Formula	Symmetry	Method	E_f [eV atom⁻¹]
Ag3AuC4N4S4	Pm	GGA-PBEsol	0.32
AlGa3P3Sb	P3m1	PET-MAD-S 1.6 (machine-learned potential)	-0.44